Calculated properties

## scandium yttrium nitride Sc2YN3 [No. 71]
PBE results
energy of formation: -1.8 eV/atom

## AlBNP [No. 187]
PET-MAD-S 1.6+D3(BJ) (machine-learned potential) results
energy of formation: -0.6 eV/atom

## ordered InTe0.25Se0.25S0.5 [No. 156]
r²SCAN results
remark: doubtful: it includes the strain energy of another functional's geometry
energy of formation: -0.6 eV/atom

## zinc nickel titanium oxide ZnNiTi2O6 [No. 146]
PBE results
energy of formation: -2.2 eV/atom

## ordered Ga0.5Al0.5N [No. 8]
PBE results
energy of formation: -0.9 eV/atom

## Mn2NiCuSb2 [R3m]
PBEsol results
energy of formation: 0.0 eV/atom

## SnGeSiO6 [No. 3]
PBEsol results
energy of formation: -1.9 eV/atom

## scandium tantalum palladium germanide ScTaPd2Ge2 [No. 160]
r²SCAN results
remark: doubtful: it includes the strain energy of another functional's geometry
energy of formation: -0.6 eV/atom

## ordered Cd0.5Zn0.5Se0.5Te0.5 [No. 160]
r²SCAN results
energy of formation: -0.7 eV/atom

## Co4C2AsCl [No. 187]
PET-OMat-S (machine-learned potential) results
energy of formation: 0.1 eV/atom

## ordered InSe0.875S0.125 [No. 156]
LDA results
remark: doubtful: it includes the strain energy of another functional's geometry
energy of formation: -0.5 eV/atom

## Cs4Si3Te3 [Fmm2]
PBEsol results
energy of formation: -0.4 eV/atom